ZrHf2S6, sheet; HSE06; calculated band gap 1.8 eV
triclinic TaVNb2O10 [P1, #1]; PBEsol+U (remark: doubtful: it includes the strain energy of another functional's geometry); energy of mixing from TaNbO5 and VNbO5 in the Cm structure 15.03 meV/atom
Cu [Fm-3m], (111) surface, 8.2 Å film; EAM (force field); surface energy 1.2 J/m²; vs measured: Cu (Fm-3m): mean surface energy = 1.67 J/m² (solid-vapour, used for boundary data at 1065 C)
rhombohedral MnBi2Te4 [R-3m, #166], sheet, 2L; LAK; electron affinity 3.8 eV
CsCl-type MgAu, (110) facet, slab thickness = 4.6 Å; LDA; surface energy 1.3 J/m²
trigonal Ta2WNb3C3N3 [P31m, #157]; r2SCAN; lattice constant a 5.198 Å; lattice constant c 5.513 Å; density 11.62 g/cm³; mean distance to the nearest neighbour 2.190 Å; mean distance from Nb to its 6 nearest neighbours 2.227 Å
tetragonal BeCdSn2P4 [I-4, #82], In_Sn defect (site 1 of 2), 1 out of 8; r2SCAN; lattice constant a 5.605 Å; lattice constant c 11.47 Å; mean distance from the doped site to its 4 nearest neighbours 2.538 Å; change in volume per atom -0.145 %
In3GaAl2N6 [P3m1], Sc substituting for In (site 3 of 3), 1 in 9; PBEsol; substitution energy -3.5 eV